a Ge dangling bond (backed by three O) with As in place of the Ge near the interface of GeO2 on Ge(001), 3.6 Å into the amorphous GeO2 from interface 2 by HSE (remark: one site in one model; shallow levels aren't counted) → charge state stable for all Fermi levels in the Ge band gap 0.00 e